Computed values

Crystal, Space group, Case, Theory, Remark, Result
BaSrCuO2Se, I4/mmm, "biaxially strained by +1.5% in the (001) plane, cell otherwise fixed", optB88-vdW, -, DOS near E_F (about ±0.4 eV) 0.395 states/eV per atom
ordered Cs0.5Rb0.25K0.25F, P2/m, same cell size and shape as Cs2RbTlF4, PET-MAD-S 1.6+D3(BJ) (machine-learned potential), without LO-TO splitting, top zone-centre optical mode 240 cm-1